Calculated properties

According to r²SCAN with semicore states, an In atom (bonded to 5 O at 2.07 to 2.21 Å) in low-density amorphous InGaZnO4 (5.24 g/cm³) (defect-free, melt-quenched sample 2) (remark: such values missed their lab check, which had only other elements; a learned potential made the glass) has a ¹¹⁵In quadrupole coupling C_Q (eQV_zz/h) of -115 MHz.